the (001) GaCo8 surface in #139 (3.5 Å film) was studied in HISS (remark: doubtful: the cells may be in different spin or electronic states, so their differences needn't come from the stated change), where its density of states within about 0.2 eV of the Fermi level equals 0.102 states/eV per atom, its spin polarisation near the Fermi level equals 99.97 % and its largest spin moment on one atom equals 2.223 μB.

Experiment gives undoped Zr3N4 (cubic Th3P4 type, I-43d) a band gap of 1.6 eV (direct; spectroscopy combined with theory, soft X-ray spectroscopy). Within r2SCAN, K substituting for Zr in c-Zr3N4 in I-43d (1 in 12) is found to have a calculated widest gap near the Fermi level of 1.411 eV and a calculated gap between filled and empty levels of 0.000 eV.

An Au-for-Ni substitution in NiRhP in #129 (1 in 8) was studied in PBEsol, where its density of states within about 0.4 eV of the Fermi level equals 0.251 states/eV per atom.

Within BEEF-vdW, Ru4Ir in R-3m is found to have a density of states within about 0.2 eV of the Fermi level of 1.030 states/eV per atom.

In experiments on undoped Mg2SiO4 (forsterite, Pnma), the band gap is 7.8 eV. Within DD-r²SCANH, a Ru-for-Mg substitution (site 1 of 2) in Mg2SiO4 in #164 (1 in 8) is found to have a calculated widest gap near the Fermi level of 5.854 eV and a calculated gap between filled and empty levels of 5.854 eV.

Within HSE06, the (100) surface of Cu2InAlTe4 in I-4 (12.2 Å film) is found to have an ionization potential of 5.23 eV.

LuLiS2 in #141 was studied in r2SCAN, where its volume equals 19.5 Å³/atom.

the (11-20) Mo2WTaC4 surface in #156 (4.4 Å film) was studied in vdW-DF3-opt2, where its work function equals 4.57 eV.

A Sn-for-Bi substitution (site 2 of 2) in Bi2CsBr7 in #2 (1 in 8) was studied in r2SCAN, where its net spin moment of the cell equals 1 μB and its largest spin moment on one atom equals 0.250 μB.

The (0001) surface of ScPt2Zn2Ga2 in R-3m (6.9 Å film) was studied in HSE06 (remark: doubtful: it includes the strain energy of another functional's geometry), where its surface energy equals 1.24 J/m2.

A Sb-for-Sn substitution in SnCaP2O8 in #12 (1 in 4) was studied in r²SCAN+rVV10, where its net spin moment of the cell equals 1 μB and its largest spin moment on one atom equals 0.229 μB.

Within vdW-DF-cx, the (11-20) Mo2NbTiN4 surface in #187 (7.1 Å film) (remark: doubtful: it includes the strain energy of another functional's geometry) is found to have a surface energy of 3.16 J/m2.